Simulation summary

With RPBE//r2SCAN+rVV10, we obtain for the removal of one surface atom as SiO(g) on initially adsorbate-free p(2×2) buckled-dimer Si$_{0.5}$Ge$_{0.5}$(100), bearing 13.1 adsorbed O atoms per nm² (1.23 nm² cell) (remark: not checked against measurements; a rebuilt layer, which a real surface needn't reach; an upper bound; one random arrangement of the alloy) a lowest removal energy found among the sites, with any ligands supplied by the surface of 4.04 eV. Calculations on the removal of one surface atom as CBr4(g) on diamond(100)-(2×1), with one H on each dimer atom, after replacing 4.0 H per nm² by Br (1.01 nm² cell) with r2SCAN+rVV10 (remark: not checked against measurements; an upper bound) yield a lowest removal energy found among the sites, with any ligands supplied by the surface of 12.44 eV.